Simulation summary

formula & case & functional & shortest H–Rh bond length between adsorbate and surface [Å] & shortest H–Al bond length between adsorbate and surface [Å] \\
\hline
atomic H adsorbed on Al/Rh-terminated RhAl(110) precovered with 6.9 Cl per nm² & 1.01 nm² cell & rev-vdW-DF2 & 1.80 & 1.91 \\